Calculated properties

[PBEsol] CsCl-type rhodium aluminide, Ru_{Al}, 6.25% Ru: density of states N(E) averaged over approximately EF ± 0.4 eV = 0.458 states/eV per atom, near-EF spin polarization = -11.84 %
[AM05] V6RhCo (Pm-3, no. 200), Ir_{Co}, 1 in 4 (remark: doubtful: it includes the strain energy of another functional's geometry): ΔE_sub = -1.14 eV
[HSEsol] BaSrLa2V2O8 (Amm2, no. 38) (remark: doubtful: it includes the strain energy of another functional's geometry): excess enthalpy over a mechanical mixture of Cmcm SrLaVO4 and Cmcm BaLaVO4 = 3.400 meV atom⁻¹
[PBEsol] C15 NbCo2 (Fd-3m), W substituting for Nb, 1 in 8: density of states N(E) averaged over approximately EF ± 0.4 eV = 1.540 states/eV per atom
[r2SCAN] Zn7Al (I4/mmm, no. 139): unit cell dimension a = 3.879 Å, length of lattice vector c = 15.51 Å, crystal density = 6.899 g/cm³, mean nearest-neighbour distance = 2.729 Å, shortest interatomic distance = 2.725 Å
[N12-SX] Ag2TeI4 (I4/m), (100) surface, 8.0 Å film: calculated energy band gap = 2.23 eV
[MVS] In2Ga2SSe3 (P3m1): calculated largest spacing between adjacent energy levels near the Fermi level = 1.549 eV, calculated energy gap between occupied and unoccupied states = 1.549 eV
[r2SCAN+D3(BJ)+SOC] TaTi2Sn2Se10 (P3m1, no. 156), neutral Se_{Sn} (site 2 of 2), 45-atom cell, from the pure elements (remark: doubtful: it includes the strain energy of another functional's geometry): energy of formation = 1.73 eV